Calculated properties

- Rb8Mo3O12(AsO4) [P-1, triclinic]: DFT-r2SCAN volume 20.1 Å³ per atom
- Ba5Ag6C32 [P2/m, monoclinic]: r2SCAN+rVV10 volume 15.3 Å³ per atom
- ZrSi2O6 [C2/c, monoclinic]: DFT-r2SCAN volume 12.8 Å³ per atom
- V5Ni2Rh [P-4m2, tetragonal]: DFT-r2SCAN volume 12.6 Å³ per atom